{"compound": "Al3In2PSb4", "space_group": "Imm2", "system": "As(Sb) defect (site 2 of 4), 1 in every 20 substituted", "method": "HSE06", "calculated largest Eg near the Fermi energy [eV]": 0.940, "calculated HOMO-LUMO energy gap ΔEHL [eV]": 0.940}
{"compound": "Zn3Cd2Mg3S8", "space_group": "Pm", "method": "DD-PBE0", "calculated largest Eg near the Fermi energy [eV]": 3.371, "calculated HOMO-LUMO energy gap ΔEHL [eV]": 3.371}
{"compound": "KLiCd3O4", "space_group": "Cm", "system": "Hg substituting for Cd (site 2 of 3), 11.1% Hg", "method": "HSE06", "calculated largest Eg near the Fermi energy [eV]": 1.956, "calculated HOMO-LUMO energy gap ΔEHL [eV]": 1.956}
{"compound": "germanium telluride", "system": "freestanding sheet", "method": "HISS+SOC", "calculated largest Eg near the Fermi energy [eV]": 2.397, "calculated HOMO-LUMO energy gap ΔEHL [eV]": 2.397}
{"compound": "Sr3BeN2O", "space_group": "P4/mmm", "method": "TASK", "calculated largest Eg near the Fermi energy [eV]": 2.422, "calculated HOMO-LUMO energy gap ΔEHL [eV]": 2.422}
{"compound": "indium sulfide", "space_group": "P-1", "system": "P(S) defect (site 1 of 3), 1 in every 18 substituted", "observed": "undoped In2S3 (β, I41/amd): band gap = 2.1 eV (indirect)", "method": "HSE06", "remark": "doubtful: the run may have ended in a false, metastable or unconverged electronic or spin state", "calculated largest Eg near the Fermi energy [eV]": 1.550, "calculated HOMO-LUMO energy gap ΔEHL [eV]": 0.000, "total magnetic moment per cell [μB]": 0.000, "largest local spin magnetic moment μ_spin [μB]": 0.000}
{"compound": "BaLiSb", "space_group": "P63/mmc", "system": "Na(Li) defect, 1 in every 8 substituted", "method": "MS1", "calculated largest Eg near the Fermi energy [eV]": 0.998, "calculated HOMO-LUMO energy gap ΔEHL [eV]": 0.998}
{"compound": "ZrV2MnO6", "space_group": "R3", "system": "neutral H(i) defect, calculated in a cell of 40 atoms", "method": "HISS", "remark": "doubtful", "calculated largest Eg near the Fermi energy [eV]": 1.890}
{"compound": "indium disilicate", "space_group": "Fd-3m", "system": "Ge(O) defect (4-fold site), 1 in every 28 substituted", "method": "r2SCAN+D3(BJ)", "calculated largest Eg near the Fermi energy [eV]": 1.467, "calculated HOMO-LUMO energy gap ΔEHL [eV]": 1.467}
{"compound": "LiBa2AlS4", "space_group": "P21/m", "system": "Br substituting for S (site 1 of 3), 1 in 16", "method": "r2SCAN+D3(BJ)-ATM", "calculated largest Eg near the Fermi energy [eV]": 2.699, "calculated HOMO-LUMO energy gap ΔEHL [eV]": 0.000}
{"compound": "SnPtLaLi", "space_group": "F-43m", "system": "Au(Pt) defect, 1 in every 8 substituted", "method": "HSE06", "calculated largest Eg near the Fermi energy [eV]": 0.759, "calculated HOMO-LUMO energy gap ΔEHL [eV]": 0.000}
{"compound": "B-tantalum pentoxide", "system": "Na(Ta) defect, 1 in every 8 substituted", "observed": "undoped Ta2O5 (phase not stated): band gap = 4.0 eV (approximate)", "method": "PBEsol", "remark": "doubtful", "calculated largest Eg near the Fermi energy [eV]": 2.295}